Mn3Fe2SbP6O24 [P1] by r2SCAN+U -> ΔE_hull 67 meV/atom, ρ_calc 3.62 g/cm^3, ΔHf (incl. SOC) -2.204 eV/atom
Fr2AsBr5 [I4mm] by r2SCAN+rVV10 -> ΔE_hull 43 meV/atom, ρ_calc 4.81 g/cm^3, ΔHf (incl. SOC) -1.268 eV/atom